| crystal | space group | method | remark | result |
|---|---|---|---|---|
| N-wollastonite (YSiO$_{2}$N) | C2/c | HSE06 | - | theoretical VBM–CBM gap 5.71 eV |
| neodymium nickel ruthenium germanide NdNiRuGe$_{2}$ | P4/nmm | r2SCAN | 4f moments left out | magnetic moment 0.00 Bohr magnetons per atom |
| barium silver sulfide BaAg$_{4}$S$_{3}$ | Cmcm | r2SCAN+rVV10 | - | mean atomic volume 21.7 Å^3/atom |
| Tl recoil in GaAs under −0.95% strain | - | VASP (LDA) | - | atomic displacement threshold energy (E$_{d}$) 12.5 eV; minimum electron kinetic energy for displacement (E$_{min}$) 695 keV; Frenkel pair formation energy 5.05 eV; relaxation volume Ω$_{rel}$ of the pair -4.63 Å^3 |
| a hole in rutile SnO2 at strains of +0.7% and 0% | - | Our DFT code (PBEsol with a tuned U) | - | self-localisation energy 0.155 eV; energy barrier for hopping 0.397 eV; optical depth of the localised level 1.52 eV |
| La$_{3}$SbS$_{3}$ | R3c | r2SCAN+rVV10 | - | ΔH$_{f}$ -2.21 eV per atom |
| diamond (C), doped with 10^20.35 cm⁻³ B and 10^15.4 cm⁻³ N, grown at 1700 °C with 10^−1 bar of hydrogen, annealed at 700 °C | - | Our DFT code (r2SCAN) | hydrogen from H2 or its compound with the anion, whichever gives it the lower chemical potential | decimal logarithm of the hole number density per cubic centimetre 20.35; log₁₀(compensating charge density/cm⁻³) 12.08; supersaturation expressed as a chemical potential difference 0.0559 eV |
| gallium aluminum oxide GaAl$_{3}$O$_{6}$ | R3 | r2SCAN+rVV10 | - | ΔH$_{f}$ -3.06 eV per atom |